1. Ti4Co7Ge6 (Im-3m), vanadium substitutional on germanium, 1 out of 12: r2SCAN+rVV10 substitution energy 1.10 eV
2. ScNbCo4 (F-43m), platinum substitutional on cobalt (Pt_Co), 1 out of 16: SOGGA11 (remark: doubtful: it includes the strain energy of another functional's geometry) substitution energy -1.09 eV
3. ScGaAl4N6 (P3m1), oxygen substitutional on nitrogen (O_N) (site 2 of 6), 1 out of 24: HSE06 (remark: doubtful: it includes the strain energy of another functional's geometry) substitution energy -0.72 eV
4. anatase TiO2, phosphorus substitutional on oxygen (P_O), 1 out of 20: r2SCAN+rVV10 (remark: doubtful: it includes the strain energy of another functional's geometry) substitution energy 7.50 eV
5. HfCoGe2 (P4/nmm), scandium substitutional on hafnium (Sc_Hf), 1 out of 8: r2SCAN substitution energy -0.25 eV
6. Ga5AlN6 (Pmm2), mercury substitutional on gallium (Hg_Ga) (site 1 of 3), 1 out of 20: r2SCAN substitution energy 5.51 eV
7. TiPt9Pd2 (P4/mmm), indium substitutional on palladium (In_Pd), 1 out of 4: LDA (remark: doubtful: it includes the strain energy of another functional's geometry) substitution energy -1.20 eV
8. MgPb3Sn2S6 (P3m1), chlorine substitutional on sulfur (Cl_S) (site 6 of 6), 1 out of 18: PET-OMat-S (machine-learned potential) substitution energy -0.72 eV
9. Rb2CdGe (Cmcm), silicon substitutional on germanium (Si_Ge), 1 out of 8: LDA (remark: doubtful: it includes the strain energy of another functional's geometry) substitution energy 0.49 eV
10. Co2ZrSi2 (I4/mmm), gallium substitutional on cobalt (Ga_Co), 1 out of 10: MACE-MPA-0 (machine-learned potential) substitution energy 1.49 eV
11. Sr4CaO5 (I4/m), yttrium substitutional on calcium (Y_Ca), 1 out of 4: r2SCAN substitution energy 0.21 eV
12. Zr5Te4 (I4/m), yttrium substitutional on zirconium (Y_Zr) (12-fold site), 1 out of 15: MACE-MPA-0 (machine-learned potential) substitution energy 0.54 eV